Ce2GeCl2 [P-3m1, no. 164] by PBEsol+SOC => D(E) averaged from about 0.2 eV below to about 0.2 eV above EF 3.061 states/eV per atom, largest local magnetic moment (spin contribution) 0.777 μB, max. abs. orbital moment on a single atom 0.720 μB
Pd3Cd [Pm-3m] by PBEsol => D(E) averaged from about 0.2 eV below to about 0.2 eV above EF 1.025 states/eV per atom, mean magnitude of the group velocity on the Fermi surface 3.663 10⁵ m/s, G_VRH 43.35 GPa, Hill-averaged Young's modulus 119.8 GPa, elastic modulus C11 196.3 GPa, elastic modulus C12 154.7 GPa